Calculated properties

- HfCp(NH)Cl2 adsorbed on Hf/N-terminated HfN(100): rev-vdW-DF2 longest C-C bond length within the adsorbate 1.43 Å, longest Hf-Cl bond length within the adsorbate 2.82 Å, Hf-N bond length within the adsorbate 2.03 Å
- Al(N(CH3)2)2Cp adsorbed on Al-terminated Ni2Al3(10-11): rev-vdW-DF2 (remark: an adsorbate's ring lies on the surface, and has nearly left its metal) longest C-C bond length within the adsorbate 1.58 Å
- Co(acac)3 adsorbed on Si-terminated CoSi2(111) precovered with 2.0 N(CH3)2 per nm², 1.49 nm² cell, acac: acetylacetonate: rev-vdW-DF2 longest C-C bond length within the adsorbate 1.51 Å, longest Co-O bond length within the adsorbate 1.90 Å, C-O bond length within the adsorbate 1.28 Å